DFT results

Crystal	Symmetry	System	Functional	Result
rhombohedral barium titanate	#160	point defect Mn<sub>Ti</sub>	r2SCAN	net atomic charge of Mn from Bader analysis, defect charge state +2 2.06 e; net atomic charge of Mn from Bader analysis, defect charge state +1 2.01 e; net atomic charge of Mn from Bader analysis, defect charge state 0 1.96 e; net atomic charge of Mn from Bader analysis, defect charge state -1 1.80 e; net atomic charge of Mn from Bader analysis, defect charge state -2 1.54 e
(10-14) MnCl<sub>2</sub> surface	-	top Mn atom (originally bonded to 5 Cl) carrying 1 SMe2, 1.58 nm² cell	r2SCAN+rVV10	atomic charge of Mn from Bader analysis 1.40 e; combined Bader charge of the ligands 0.10 e; Δz of the Mn atom (positive outward) 0.35 Å; shortest surface bond of the Mn atom 2.46 Å; remaining surface coordination of the Mn atom, ligands excluded 5
cubic SrTiO3	Pm-3m	interstitial Mn	r2SCAN	net atomic charge of Mn from Bader analysis, defect charge state +4 1.77 e; net atomic charge of Mn from Bader analysis, defect charge state +3 1.61 e; net atomic charge of Mn from Bader analysis, defect charge state +2 1.23 e